DFT results

Compound	System	Method	Remark	Result
bare monoclinic HfO2(-111)	ordered monolayer of the thiol C18H38S (R-SH → RS* + H*, R = octadecyl, H* on a surface anion), 4.58 molecules per nm², 2 per cell	optB88-vdW on rev-vdW-DF2 geometries	not checked against measurements; protons moved, so the layer isn't quite the equation's product	reaction energy per molecule (from the uncoated surface and the gas, negative if favourable) -3.26 eV
clean Mo(110)	ordered monolayer of the alkyne C6H10 (R-C≡CH → RCC* + ½ H2, R = butyl), packing density 4.77 molecules/nm², 1 per supercell	rev-vdW-DF2	not checked against measurements	reaction energy per molecule (from the uncoated surface and the gas, negative if favourable) -3.61 eV; reaction energy per area (from the uncoated surface and the gas, negative if favourable) -17.2 eV/nm²; work function of the uncoated surface 4.83 eV
clean W(110)	ordered monolayer of the carboxylic acid C3H6O2 (R-COOH → RCOO* + ½ H2, R = ethyl), packing density 4.72 molecules/nm², 1 per supercell	r²SCAN+rVV10 on rev-vdW-DF2 geometries	not checked against measurements	reaction energy per molecule (from the uncoated surface and the gas, negative if favourable) -2.42 eV; work function of the uncoated surface 5.02 eV
alpha-phase Al2O3 with a clean exposed (0001) plane	ordered monolayer of the phosphonic acid C10H6F17O3P (R-PO(OH)2 → RPO3H* + H*, R = 1H,1H,2H,2H-perfluorodecyl, H* on a surface anion), packing density 2.04 molecules/nm², 2 per supercell	optB88-vdW on rev-vdW-DF2 geometries	not checked against measurements; protons moved, so the layer isn't quite the equation's product; includes a rearrangement of the surface	reaction energy per molecule (from the uncoated surface and the gas, negative if favourable) -5.31 eV
unmodified TiN (100) surface	ordered monolayer of the amine C18H39N (R-NH2 → RNH2*, R = octadecyl), packing density 3.74 molecules/nm², 1 per supercell	BEEF-vdW on rev-vdW-DF2 geometries	not checked against measurements	reaction energy per molecule (from the uncoated surface and the gas, negative if favourable) -1.65 eV; work function of the uncoated surface 3.15 eV
hydrogen-terminated silicon (111) surface with a single hydrogen atom on every outermost silicon atom	ordered monolayer of the alkene C14H28 (Si-H* + R-CH=CH2 → Si-CH2CH2R*, R = dodecyl), packing density 5.21 molecules/nm², 2 per supercell	r²SCAN+rVV10 on rev-vdW-DF2 geometries	not checked against measurements	reaction energy per molecule (from the uncoated surface and the gas, negative if favourable) -1.87 eV
clean Cu(100)	ordered monolayer of the phosphonic acid C2H7O3P (R-PO(OH)2 → RPO3H* + ½ H2, R = ethyl), packing density 3.94 molecules/nm², 1 per supercell	r²SCAN+rVV10 on rev-vdW-DF2 geometries	not checked against measurements	reaction energy per molecule (from the uncoated surface and the gas, negative if favourable) -2.06 eV; work function of the uncoated surface 4.66 eV
clean Ru(0001)	ordered monolayer of the sulfonic acid C18H38O3S (R-SO3H → RSO3* + ½ H2, R = octadecyl), packing density 3.97 molecules/nm², 1 per supercell	r²SCAN+rVV10 on rev-vdW-DF2 geometries	not checked against measurements	reaction energy per molecule (from the uncoated surface and the gas, negative if favourable) -3.59 eV; work function of the uncoated surface 5.17 eV
bare rutile TiO2(110)	ordered monolayer of the thiol C8H18S (R-SH → RS* + H*, R = octyl, H* on a surface anion), packing density 2.61 molecules/nm², 1 per supercell	optB88-vdW on rev-vdW-DF2 geometries	not checked against measurements; sensitive to the slab's thickness	reaction energy per molecule (from the uncoated surface and the gas, negative if favourable) -1.76 eV
α-quartz SiO2(0001) with 9.7 geminal silanols per nm²	ordered monolayer of the silanetriol C6H7F9O3Si (O-H* + R-Si(OH)3 → O-Si(OH)2R* + H2O, R = 1H,1H,2H,2H-perfluorohexyl), 3.25 molecules per nm², 2 per cell	r²SCAN+rVV10 on rev-vdW-DF2 geometries	not checked against measurements; the silanes aren't cross-linked	reaction energy per molecule (from the uncoated surface and the gas, negative if favourable) -0.91 eV
bare Cu2O(111)	ordered monolayer of the thiol C6H6S (R-SH → RS* + H*, R = phenyl, H* on a surface anion), 4.84 molecules per nm², 3 per cell	optB88-vdW on rev-vdW-DF2 geometries	not checked against measurements; a non-stoichiometric surface may be more stable; the molecules pull a cation off the surface, and may etch it	reaction energy per molecule (from the uncoated surface and the gas, negative if favourable) -2.08 eV
bare Au(111)	ordered monolayer of the phosphonic acid C8H19O3P (R-PO(OH)2 → RPO3* + H2, R = octyl), 3.43 molecules per nm², 1 per cell	rev-vdW-DF2	not checked against measurements; without the herringbone reconstruction	reaction energy per molecule (from the uncoated surface and the gas, negative if favourable) 0.65 eV; reaction energy per area (from the uncoated surface and the gas, negative if favourable) 2.2 eV/nm²; work function of the uncoated surface 5.47 eV
clean monoclinic WO3(001)	ordered monolayer of the amine C12H27N (R-NH2 → RNH2*, R = dodecyl), packing density 1.84 molecules/nm², 1 per supercell	r²SCAN+rVV10 on rev-vdW-DF2 geometries	not checked against measurements	reaction energy per molecule (from the uncoated surface and the gas, negative if favourable) -2.50 eV